Ga2SnBi2 (I4/mmm), (101) slab, 7.5 Å film by HSE06 (remark: doubtful) => density of states within about 0.2 eV of the Fermi level 0.398 states/eV per atom
V5Al4 (I4/mmm), (110) slab, 18.4 Å film by PBEsol => density of states within about 0.2 eV of the Fermi level 0.685 states/eV per atom
Y2Pt4InGa (P-3m1), (10-10) surface, 7.7 Å film by r²SCAN (remark: doubtful) => density of states within about 0.2 eV of the Fermi level 0.427 states/eV per atom
Co2Ni2GeSi3 (Fmm2), (110) slab, 8.8 Å film by PBEsol => density of states within about 0.2 eV of the Fermi level 0.610 states/eV per atom, largest spin moment on one atom 0.000 μB